{"compound": "Ge", "system": "(H_{i} + C_{Ge}) complex, at the measured lattice, charge 0, C3v symmetry, local vibrational mode: the highest of 4, mainly a stretch of C-H", "method": "r²SCAN", "harmonic frequency shift on replacing the defect's hydrogen with deuterium [cm-1]": -712.7, "harmonic H/D frequency ratio with the defect's H replaced by D": 1.362, "harmonic vibrational frequency shift on substituting ¹³C for the defect's ¹²C [cm-1]": -7.9}
{"compound": "GaN", "system": "(V_{N} + S_{N}) complex, charge +1, C1 symmetry, local vibrational mode: the 3rd highest of 3, in a phonon gap", "method": "r²SCAN", "remark": "its lab check passed, but had no case like this", "vibrational isotope shift Δν in the harmonic approximation with the defect's S changed from ³²S to ³⁴S [cm-1]": -7.9}
{"compound": "cubic Y2O3", "space_group": "Ia-3", "system": "Zr on Y's site next to interstitial O, charge +1, C1 symmetry, local vibrational mode: the only one, mainly a stretch of O-O", "method": "r²SCAN", "remark": "its lab check passed, but had no case like this", "harmonic ¹⁶O → ¹⁸O isotope shift for the defect O atom [cm-1]": -23.9, "harmonic ¹⁶O → ¹⁸O isotope shift for an O atom 1.48 Å from the defect O atom [cm-1]": -27.0}